Compound; System; Functional; Remark; Result
baddeleyite-type HfO2; B incorporated on the Hf sublattice, total magnetic moment 1 μB for q = 0 and 0 μB for q = -1; DD-r2SCAN; "it has rearranged away from the named sites; such barriers missed their lab check, and real ones can be far lower"; classical capture barrier from the configuration-coordinate curves (electron capture at charge 0) 2.08 eV
a 4-atom Au cluster on bare MgO(100); unreacted with the surface; HSE06+D3(BJ)//r2SCAN+rVV10; "the same calculation in r2SCAN+rVV10 missed its lab check; the flat form isn't level"; energy of the heaped or upright form less the flat-lying form -0.47 eV
aqueous Ge(OH)3-OGe(OH)3 + F⁻ reaction (Ge–O cleavage, GeO2 cluster model); 3 additional explicit water molecules, 1 M etchant, associative mechanism; PBE0-D3(BJ)/SMD//B3LYP-D4; this method missed its lab check; "Gibbs energy of the reactant complex relative to the separated reactants (25 °C) -5.2 kJ/mol; Gibbs energy of the first transition state relative to the separated reactants (Ge-F forms, 25 °C) 18.4 kJ/mol; Gibbs energy of the intermediate relative to the separated reactants (adduct, 25 °C) -6.2 kJ/mol; Gibbs energy of the second transition state relative to the separated reactants (Ge-O breaks, 25 °C) 47.2 kJ/mol; Gibbs energy of the product complex relative to the separated reactants (25 °C) 1.6 kJ/mol"
gaseous AlH3(SMe2); name: (dimethyl sulfide)trihydridoaluminium; ωB97X-D3(BJ); -; "Hirshfeld charge on the Al atom 0.23 e; Hirshfeld charge on each lone H on the central Al -0.19 e; Hirshfeld charge on the dimethyl sulfide ligand 0.33 e"